r²SCAN gives ordered Cs3Ta0.5Nb0.5S4 in P-43m, cubic a strong optical absorption onset E_onset at 10 μm⁻¹ of 3.196 eV, a spectral reflectance at 589 nm of 13.56 %, a 589 nm refractive index of 2.166, an extinction coefficient κ (λ = 589 nm) of 0.000, a 193 nm refractive index of 1.561 and an extinction coefficient κ (λ = 193 nm) of 0.610.
r²SCAN gives LaBiIn2O6 in Pmn21, orthorhombic (+0.5% (010) biaxial strain) a strong optical absorption onset E_onset at 10 μm⁻¹ of 3.814 eV, a spectral reflectance at 589 nm of 16.32 %, a 589 nm refractive index of 2.355, an extinction coefficient κ (λ = 589 nm) of 0.000, a 193 nm refractive index of 2.224 and an extinction coefficient κ (λ = 193 nm) of 1.376.
LAK predicts that SnPb5O8 in P-1, triclinic has a strong optical absorption onset E_onset at 10 μm⁻¹ of 3.131 eV, a spectral reflectance at 589 nm of 17.63 %, a 589 nm refractive index of 2.448, an extinction coefficient κ (λ = 589 nm) of 0.000, a 193 nm refractive index of 1.567 and an extinction coefficient κ (λ = 193 nm) of 1.418.
GGA-PBEsol gives BaAs3 in P21/c, monoclinic (at the lattice parameters of BaP3) a strong optical absorption onset E_onset at 10 μm⁻¹ of 0.982 eV, a spectral reflectance at 589 nm of 46.46 %, a 589 nm refractive index of 4.059, an extinction coefficient κ (λ = 589 nm) of 2.175, a 193 nm refractive index of 1.307 and an extinction coefficient κ (λ = 193 nm) of 2.547.
GGA-PBEsol gives ordered CsCaP0.5As0.5 in P4mm, tetragonal a strong optical absorption onset E_onset at 10 μm⁻¹ of 2.155 eV, a spectral reflectance at 589 nm of 31.35 %, a 589 nm refractive index of 3.499, an extinction coefficient κ (λ = 589 nm) of 0.384, a 193 nm refractive index of 1.066 and an extinction coefficient κ (λ = 193 nm) of 1.116.
r²SCAN gives Pd3ZnO6 in Cmmm a strong optical absorption onset E_onset at 10 μm⁻¹ of 1.499 eV, a spectral reflectance at 589 nm of 45.46 %, a 589 nm refractive index of 4.063, an extinction coefficient κ (λ = 589 nm) of 2.040, a 193 nm refractive index of 1.508 and an extinction coefficient κ (λ = 193 nm) of 1.626.
DFT-LDA gives TiSeS4 in P2/m (-1.2% biaxial strain in the (100) plane) a strong optical absorption onset E_onset at 10 μm⁻¹ of 0.939 eV, a spectral reflectance at 589 nm of 37.66 %, a 589 nm refractive index of 3.279, an extinction coefficient κ (λ = 589 nm) of 1.653, a 193 nm refractive index of 0.817 and an extinction coefficient κ (λ = 193 nm) of 1.897.
HSE gives fergusonite LuNbO4 in C2/c (+4.5% biaxial strain in the (001) plane, other dimensions held) a strong optical absorption onset E_onset at 10 μm⁻¹ of 5.802 eV, a spectral reflectance at 589 nm of 12.94 %, a 589 nm refractive index of 2.124, an extinction coefficient κ (λ = 589 nm) of 0.000, a 193 nm refractive index of 3.077 and an extinction coefficient κ (λ = 193 nm) of 0.822.
GGA-PBEsol gives M'-type lutetium tantalate (-1.5% (010) biaxial strain) a strong optical absorption onset E_onset at 10 μm⁻¹ of 4.541 eV, a spectral reflectance at 589 nm of 16.34 %, a 589 nm refractive index of 2.357, an extinction coefficient κ (λ = 589 nm) of 0.000, a 193 nm refractive index of 2.412 and an extinction coefficient κ (λ = 193 nm) of 1.098.
r²SCAN predicts that HfSe3 in P21/m (-2% biaxial strain in the (001) plane) has a strong optical absorption onset E_onset at 10 μm⁻¹ of 1.593 eV, a spectral reflectance at 589 nm of 34.17 %, a 589 nm refractive index of 3.470, an extinction coefficient κ (λ = 589 nm) of 1.051, a 193 nm refractive index of 1.952 and an extinction coefficient κ (λ = 193 nm) of 2.251.
GGA-PBEsol predicts that ordered Mg0.5Zn0.5GaAlO4 in Imm2, orthorhombic (-0.5% (001) biaxial strain) has a strong optical absorption onset E_onset at 10 μm⁻¹ of 4.631 eV, a spectral reflectance at 589 nm of 10.32 %, a 589 nm refractive index of 1.947, an extinction coefficient κ (λ = 589 nm) of 0.000, a 193 nm refractive index of 2.104 and an extinction coefficient κ (λ = 193 nm) of 0.351.
HSE predicts that Zn2La3YO8 in Amm2 has a strong optical absorption onset E_onset at 10 μm⁻¹ of 5.897 eV, a spectral reflectance at 589 nm of 13.77 %, a 589 nm refractive index of 2.180, an extinction coefficient κ (λ = 589 nm) of 0.000, a 193 nm refractive index of 3.048 and an extinction coefficient κ (λ = 193 nm) of 0.598.
evGW@r2SCAN gives PtC2O4 in P21/c, monoclinic a strong optical absorption onset E_onset at 10 μm⁻¹ of 4.705 eV, a spectral reflectance at 589 nm of 9.535 %, a 589 nm refractive index of 1.893, an extinction coefficient κ (λ = 589 nm) of 0.000, a 193 nm refractive index of 1.555 and an extinction coefficient κ (λ = 193 nm) of 0.172.
r²SCAN gives tetragonal yttrium niobate in I41/a, tetragonal (+2% (001) biaxial strain, out-of-plane dimension fixed) a strong optical absorption onset E_onset at 10 μm⁻¹ of 4.679 eV, a spectral reflectance at 589 nm of 14.33 %, a 589 nm refractive index of 2.218, an extinction coefficient κ (λ = 589 nm) of 0.000, a 193 nm refractive index of 2.507 and an extinction coefficient κ (λ = 193 nm) of 0.844.
LC-ωPBE predicts that SiSSe in P21/c, monoclinic (+1% strain applied along the [001] axis) has a strong optical absorption onset E_onset at 10 μm⁻¹ of 9.113 eV, a spectral reflectance at 589 nm of 9.159 %, a 589 nm refractive index of 1.868, an extinction coefficient κ (λ = 589 nm) of 0.000, a 193 nm refractive index of 2.068 and an extinction coefficient κ (λ = 193 nm) of 0.000.
Hartree-Fock gives Ba2CdSe2F2 in P-4m2, tetragonal (sheared by +2.4% between the [100] and [001] axes) a strong optical absorption onset E_onset at 10 μm⁻¹ of 9.713 eV, a spectral reflectance at 589 nm of 6.857 %, a 589 nm refractive index of 1.710, an extinction coefficient κ (λ = 589 nm) of 0.000, a 193 nm refractive index of 1.847 and an extinction coefficient κ (λ = 193 nm) of 0.000.
Experiment gives unstrained SnSe (orthorhombic distorted rock salt, Pnma) a refractive index of 3.9 (300 K). GAM predicts that α-SnSe in Pnma (+2.4% shear strain between [100] and [010]) has a strong optical absorption onset E_onset at 10 μm⁻¹ of 1.459 eV, a spectral reflectance at 589 nm of 49.35 %, a 589 nm refractive index of 4.704, an extinction coefficient κ (λ = 589 nm) of 2.149, a 193 nm refractive index of 0.875 and an extinction coefficient κ (λ = 193 nm) of 2.021.
r²SCAN predicts that SrAg2F8 in I422, tetragonal has a strong optical absorption onset E_onset at 10 μm⁻¹ of 3.459 eV, a 589 nm refractive index of 1.932, an extinction coefficient κ (λ = 589 nm) of 0.016, a 193 nm refractive index of 0.951 and an extinction coefficient κ (λ = 193 nm) of 0.010.
As measured, MoSi2 (I4/mmm) has a refractive index of 4.752 (in the basal plane). r²SCAN predicts that C40 molybdenum disilicide has a strong optical absorption onset E_onset at 10 μm⁻¹ of 1.330 eV, a spectral reflectance at 589 nm of 55.08 %, a 589 nm refractive index of 5.486, a 193 nm refractive index of 2.530 and an extinction coefficient κ (λ = 193 nm) of 3.679.
HSE gives GaSc2N3 in Imm2 a strong optical absorption onset E_onset at 10 μm⁻¹ of 4.642 eV, a spectral reflectance at 589 nm of 17.48 %, a 589 nm refractive index of 2.437, an extinction coefficient κ (λ = 589 nm) of 0.000, a 193 nm refractive index of 2.935 and an extinction coefficient κ (λ = 193 nm) of 1.725.
Experimentally, CBr4 (monoclinic, C2/c) has a refractive index of 1.713 (at 589 nm, middle principal value). r2SCAN+D3(BJ) gives CBr4 (carbon tetrabromide) in I-42m, tetragonal a strong optical absorption onset E_onset at 10 μm⁻¹ of 4.109 eV, a spectral reflectance at 589 nm of 10.96 %, a 589 nm refractive index of 1.990, an extinction coefficient κ (λ = 589 nm) of 0.000, a 193 nm refractive index of 1.833 and an extinction coefficient κ (λ = 193 nm) of 1.143.
DD-RSH-CAM gives Sc5Ga3N8 in C222 a strong optical absorption onset E_onset at 10 μm⁻¹ of 3.528 eV, a spectral reflectance at 589 nm of 23.73 %, a 589 nm refractive index of 2.899, an extinction coefficient κ (λ = 589 nm) of 0.000, a 193 nm refractive index of 2.749 and an extinction coefficient κ (λ = 193 nm) of 1.387.
rev-vdW-DF2 gives HI3 in P21/m, monoclinic a strong optical absorption onset E_onset at 10 μm⁻¹ of 1.677 eV, a spectral reflectance at 589 nm of 30.23 %, a 589 nm refractive index of 2.869, an extinction coefficient κ (λ = 589 nm) of 1.216, a 193 nm refractive index of 2.198 and an extinction coefficient κ (λ = 193 nm) of 0.680.
r²SCAN predicts that CuBSSe in Cc, monoclinic (+0.8% (100) biaxial strain) has a strong optical absorption onset E_onset at 10 μm⁻¹ of 2.919 eV, a spectral reflectance at 589 nm of 27.83 %, a 589 nm refractive index of 3.233, an extinction coefficient κ (λ = 589 nm) of 0.003, a 193 nm refractive index of 2.723 and an extinction coefficient κ (λ = 193 nm) of 1.490.
r²SCAN gives Fr3KBrCl3 in Amm2, orthorhombic a strong optical absorption onset E_onset at 10 μm⁻¹ of 5.761 eV, a spectral reflectance at 589 nm of 5.932 %, a 589 nm refractive index of 1.644, an extinction coefficient κ (λ = 589 nm) of 0.000, a 193 nm refractive index of 1.999 and an extinction coefficient κ (λ = 193 nm) of 0.289.
As measured, unstrained AgAlSe2 (chalcopyrite, I-42d) has a refractive index of 2.47. GGA-PBEsol predicts that chalcopyrite silver aluminium selenide (+0.8% strain applied along the [110] axis) has a strong optical absorption onset E_onset at 10 μm⁻¹ of 2.659 eV, a spectral reflectance at 589 nm of 26.24 %, a 589 nm refractive index of 3.083, an extinction coefficient κ (λ = 589 nm) of 0.220, a 193 nm refractive index of 2.013 and an extinction coefficient κ (λ = 193 nm) of 2.056.
PBE0-1/3 predicts that ordered Ir2Te1.25S1.75 in P1, triclinic has a strong optical absorption onset E_onset at 10 μm⁻¹ of 2.289 eV, a spectral reflectance at 589 nm of 41.27 %, a 589 nm refractive index of 4.585, an extinction coefficient κ (λ = 589 nm) of 0.185, a 193 nm refractive index of 2.108 and an extinction coefficient κ (λ = 193 nm) of 2.431.
HSE gives ScBiO4 in Cmmm (-0.5% biaxial strain in the (010) plane) a strong optical absorption onset E_onset at 10 μm⁻¹ of 3.711 eV, a spectral reflectance at 589 nm of 13.47 %, a 589 nm refractive index of 2.160, an extinction coefficient κ (λ = 589 nm) of 0.001, a 193 nm refractive index of 2.140 and an extinction coefficient κ (λ = 193 nm) of 0.443.
MS-B86bl predicts that NaCdF3 in Pm-3m, cubic has a strong optical absorption onset E_onset at 10 μm⁻¹ of 5.138 eV, a spectral reflectance at 589 nm of 3.208 %, a 589 nm refractive index of 1.436, an extinction coefficient κ (λ = 589 nm) of 0.000, a 193 nm refractive index of 1.498 and an extinction coefficient κ (λ = 193 nm) of 0.437.
HSE predicts that ordered Hf2Pt2In0.5Ga0.5Sb in I-4, tetragonal has a strong optical absorption onset E_onset at 10 μm⁻¹ of 2.279 eV, a spectral reflectance at 589 nm of 40.83 %, a 589 nm refractive index of 4.525, an extinction coefficient κ (λ = 589 nm) of 0.259, a 193 nm refractive index of 2.155 and an extinction coefficient κ (λ = 193 nm) of 1.883.
r2SCAN+D3(BJ) gives LuInS3 in Cmc21, orthorhombic a strong optical absorption onset E_onset at 10 μm⁻¹ of 3.431 eV, a spectral reflectance at 589 nm of 20.03 %, a 589 nm refractive index of 2.620, an extinction coefficient κ (λ = 589 nm) of 0.000, a 193 nm refractive index of 2.261 and an extinction coefficient κ (λ = 193 nm) of 1.393.
GGA-PBEsol predicts that KFeF6 in R-3, rhombohedral (at the lattice parameters of KOsF6) has a strong optical absorption onset E_onset at 10 μm⁻¹ of 2.206 eV, a spectral reflectance at 589 nm of 16.98 %, a 589 nm refractive index of 2.369, an extinction coefficient κ (λ = 589 nm) of 0.253, a 193 nm refractive index of 0.929 and an extinction coefficient κ (λ = 193 nm) of 1.685.